When tetragonal indium monobismuthide (P4/nmm) is calculated with DFT (PBE), the min. optical phonon freq. at Γ (imag. as negative) is 41.68 1/cm.
When trigonal zirconium(IV) selenide (P-3m1) (-2% [1-100] uniaxial strain) is calculated with PBE+D3(BJ), the min. optical phonon freq. at Γ (imag. as negative) is 103.6 1/cm.
We ran DFT (PBEsol) on CdO (F-43m) (-0.75% biaxial strain in the (001) plane) and found that its min. optical phonon freq. at Γ (imag. as negative) is 334.1 1/cm.
We ran PET-OMat-S (machine-learned potential) on rhombohedral bismuth antimonide (R3m) (biaxially strained by +4.5% in the (11-20) plane) and found that its min. optical phonon freq. at Γ (imag. as negative) is 99.37 1/cm.
We ran DFT (PBE) on rhombohedral Sr₂SiCO₆ (R32) and found that its min. optical phonon freq. at Γ (imag. as negative) is 81.74 1/cm.
We ran DFT-LDA on rhombohedral Cd₂AsBr (R3m) (in the Cd₂AsI lattice) and found that its min. optical phonon freq. at Γ (imag. as negative) is 29.79 1/cm.
When rhombohedral strontium hafnium oxide (R3m) is calculated with DFT (PBE), the min. optical phonon freq. at Γ (imag. as negative) is -30.26 1/cm.
When tetragonal CoNiCu₂ (P4mm) is calculated with SevenNet-l3i5 (machine-learned potential), the min. optical phonon freq. at Γ (imag. as negative) is 127.2 1/cm.
We ran SevenNet-0 (machine-learned potential) on tetragonal SrAgSCl (P4/nmm) and found that its min. optical phonon freq. at Γ (imag. as negative) is 25.27 1/cm.
When hexagonal germanium carbide (P6₃/mmc) (at p = 2 GPa) is calculated with r2SCAN+D3(BJ) (remark: doubtful), the min. optical phonon freq. at Γ (imag. as negative) is 48.64 1/cm.
When tetragonal Mn₆Cu₂CO (P4/mmm) is calculated with MACE-MPA-0 (machine-learned potential), the min. optical phonon freq. at Γ (imag. as negative) is 61.68 1/cm.
When FeSi-type RuSi (P213) (+3% uniaxial strain along [111], other dimensions held) is calculated with DFT (PBE), the min. optical phonon freq. at Γ (imag. as negative) is 156.6 1/cm.
We ran PET-OMAD-S (machine-learned potential) on SnSi3 (R3m) (+1.5% uniaxial strain along [11-20]) and found that its min. optical phonon freq. at Γ (imag. as negative) is 63.56 1/cm.
When orthorhombic Ga₃PAs₂ (Imm2) (-2.25% [001] uniaxial strain) is calculated with PET-OMAD-S (machine-learned potential), the min. optical phonon freq. at Γ (imag. as negative) is 70.36 1/cm.
We ran DFT (PBEsol) on monoclinic ordered Sc₀.₅In₀.₅N (C2/m) and found that its min. optical phonon freq. at Γ (imag. as negative) is 124.3 1/cm, its average ε_∞ is 9.572 and its directionally averaged long-wavelength refractive index is 3.094.
When rhombohedral ordered Ga₀.₆Al₀.₄P₀.₄Sb₀.₆ (R3m) is calculated with PET-OMAD-S (machine-learned potential), the min. optical phonon freq. at Γ (imag. as negative) is 33.35 1/cm.
We ran DFT (PBE) on rhombohedral Pb₂BiTaO₆ (R-3) and found that its min. optical phonon freq. at Γ (imag. as negative) is 32.25 1/cm.
We ran MACE-MPA-0 (machine-learned potential) on YBiAl2O6 (P-3m1) and found that its min. optical phonon freq. at Γ (imag. as negative) is 75.41 1/cm.
We ran DFT (PBEsol) on MoPb2 (P6222) and found that its min. optical phonon freq. at Γ (imag. as negative) is 49.58 1/cm.
When rhombohedral ordered Mg₀.₅Hg₀.₅Se (R3m) is calculated with RPBE, the min. optical phonon freq. at Γ (imag. as negative) is 37.70 1/cm.
When trigonal thallium thiogallate (P3m1) is calculated with MACE-MPA-0+D3(BJ) (machine-learned potential), the min. optical phonon freq. at Γ (imag. as negative) is 17.50 1/cm.
When tetragonal zinc orthosilicate (I4/mmm) is calculated with DFT (PBE), the min. optical phonon freq. at Γ (imag. as negative) is -177.1 1/cm and the average ε_∞ is 4.651.
We ran PET-OMat-S (machine-learned potential) on monoclinic ordered ZnSn₀.₅Ge₀.₅N₂ (Pc) and found that its min. optical phonon freq. at Γ (imag. as negative) is 106.8 1/cm.
When monoclinic Cd₆HgSeTe₆ (Cm) is calculated with PET-OMAD-S (machine-learned potential), the min. optical phonon freq. at Γ (imag. as negative) is 20.64 1/cm.
We ran DFT (PBEsol) on AlMo (Cmmm) and found that its min. optical phonon freq. at Γ (imag. as negative) is 86.84 1/cm.
We ran GFN1-xTB (tight binding) on monoclinic ordered GaP₀.₆₂₅As₀.₃₇₅ (Pm) and found that its min. optical phonon freq. at Γ (imag. as negative) is 58.10 1/cm.
When a freestanding sheet of aluminium nitride is calculated with DFT (PBE), the min. optical phonon freq. at Γ (imag. as negative) is 412.6 1/cm.
When AlNbO4 (P-4m2) (at 5 GPa) is calculated with PET-OMAD-S (machine-learned potential), the min. optical phonon freq. at Γ (imag. as negative) is -98.03 1/cm.
When HfTiNi2Si4 (Pm) is calculated with MACE-MPA-0 (machine-learned potential), the min. optical phonon freq. at Γ (imag. as negative) is 55.75 1/cm.
We ran PET-OMat-S (machine-learned potential) on hexagonal Ru₃Ni (P-6m2) (biaxially strained by +3% in the (0001) plane) and found that its min. optical phonon freq. at Γ (imag. as negative) is 130.0 1/cm.
We ran DFT-LDA on β-InSe (P63/mmc) (-1.5% biaxial strain in the (0001) plane) and found that its min. optical phonon freq. at Γ (imag. as negative) is 17.16 1/cm.
We ran PET-OMat-S (machine-learned potential) on orthorhombic MgSiV₂O₈ (Amm2) and found that its min. optical phonon freq. at Γ (imag. as negative) is -177.3 1/cm.